Simulation summary

Within r²SCAN, the F-Sc pair (Fᵢ–Sc_Ga) in gallium nitride (overall spin moment 0 μB when the defect charge is +1, 1 μB when it is 0) (remark: the same atoms are lower as another defect; one charge is never the lowest (negative U); one vibration describes it poorly; one charge would lose its carrier to a band; such values missed their lab check) is found to have an effective mode energy in charge state +1, one-dimensional +1/0 configuration coordinate of 24 meV and an effective mode energy in charge state 0, one-dimensional +1/0 configuration coordinate of 34 meV.
An Al substitutional on Ti (Al_Ti) in rutile (titanium dioxide) (overall spin moment 1 μB when the defect charge is 0, 0 μB when it is -1) was studied in HSE (remark: depends on the cell's size; such values missed their lab check), where its effective mode energy in charge state 0, one-dimensional 0/-1 configuration coordinate equals 26 meV, its ΔE_rel at q = -1, initial geometry q = 0 equals 1.47 eV, its S (q = -1, from the q = 0 geometry) equals 45, its effective mode energy in charge state -1, one-dimensional 0/-1 configuration coordinate equals 29 meV and its emission linewidth at 0 K for electron capture by the 0 charge state equals 0.53 eV.
Within HSE, the vacancy-Si pair (V_In–Si_Ga) in monoclinic IGZO (P2/m) (cation-ordered structure, In site coordinated by 6 O, average distance 2.19 Å, total magnetic moment 2 μB for q = 0 and 1 μB for q = -1) (remark: one charge is never the lowest (negative U); the same atoms are lower as another defect; such values missed their lab check) is found to have an effective mode energy in charge state 0, one-dimensional 0/-1 configuration coordinate of 28 meV, a ΔE_rel at q = -1, initial geometry q = 0 of 1.20 eV, a S (q = -1, from the q = 0 geometry) of 32 and an effective mode energy in charge state -1, one-dimensional 0/-1 configuration coordinate of 33 meV.
Sc on Al's site in alpha-Al2O3 (R-3c) (net spin 1 μB at charge +1 and 0 μB at charge 0) was studied in HISS (remark: such values missed their lab check), where its effective mode energy in charge state +1, one-dimensional +1/0 configuration coordinate equals 54 meV, its ΔE_rel at q = 0, initial geometry q = +1 equals 1.89 eV, its S (q = 0, from the q = +1 geometry) equals 28, its effective mode energy in charge state 0, one-dimensional +1/0 configuration coordinate equals 61 meV and its emission linewidth at 0 K for electron capture by the +1 charge state equals 0.83 eV.
A Sc substitutional on Sn (Sc_Sn) in rutile tin dioxide (P4₂/mnm) (overall spin moment 1 μB when the defect charge is 0, 0 μB when it is -1) was studied in DD-r²SCAN (remark: such values missed their lab check), where its effective mode energy in charge state 0, one-dimensional 0/-1 configuration coordinate equals 28 meV, its ΔE_rel at q = -1, initial geometry q = 0 equals 1.38 eV, its S (q = -1, from the q = 0 geometry) equals 37, its effective mode energy in charge state -1, one-dimensional 0/-1 configuration coordinate equals 32 meV and its emission linewidth at 0 K for electron capture by the 0 charge state equals 0.55 eV.
A Cl substitutional on O (Cl_O) in monoclinic zirconia (O site, CN = 3 (Zr), d_avg = 2.09 Å, M = 0 μB (q = +3), 1 μB (q = +2), metastable at q = +2) was studied in HISS (remark: it has rearranged away from the named sites; the same atoms are lower as another defect; one charge is never the lowest (negative U); one vibration describes it poorly; such values missed their lab check), where its effective mode energy in charge state +3, one-dimensional +3/+2 configuration coordinate equals 47 meV, its S (q = +2, from the q = +3 geometry) equals 120, its effective mode energy in charge state +2, one-dimensional +3/+2 configuration coordinate equals 30 meV and its emission linewidth at 0 K for electron capture by the +3 charge state equals 0.80 eV.
Within r²SCAN, a Sc substitutional on La (Sc_La) in hexagonal lanthanum oxide (overall spin moment 1 μB when the defect charge is +1, 0 μB when it is 0) (remark: one charge would lose its carrier to a band; such values missed their lab check) is found to have an effective mode energy in charge state +1, one-dimensional +1/0 configuration coordinate of 14 meV, a ΔE_rel at q = 0, initial geometry q = +1 of 0.69 eV, a S (q = 0, from the q = +1 geometry) of 20, an effective mode energy in charge state 0, one-dimensional +1/0 configuration coordinate of 25 meV and an emission linewidth at 0 K for electron capture by the +1 charge state of 0.44 eV.